Boltzmann equation in the hybrid HSE06 predicts that ZnCu$_{5}$O$_{8}$ [#119] has a fractional contribution of the wave-like channel to κ$_{ph}$ at room temperature (BTE, HSE06 force constants) of 3.97 % and a mean relative phonon linewidth at room temperature (BTE, HSE06) of 1.51 %.
Boltzmann equation in the hybrid HSE06 gives scheelite lithium yttrium fluoride a fractional contribution of the wave-like channel to κ$_{ph}$ at room temperature (BTE, HSE06 force constants) of 10.00 %, a max-to-min anisotropy ratio of the phonon thermal conductivity at room temperature from HSE06 BTE calculations of 1.29, a HSE06-BTE phonon thermal conductivity at room temperature, minimised over all directions of 4.81 W/(m·K), a mean relative phonon linewidth at room temperature (BTE, HSE06) of 2.20 % and a Tr(κ$_{ph}$)/3 at room temperature at the HSE06 level of 5.3 W/(m·K). As measured, LiYF4 (I41/a) has a thermal conductivity of 6.3 W/(m K) (tetragonal, single crystal, 300 K, undoped).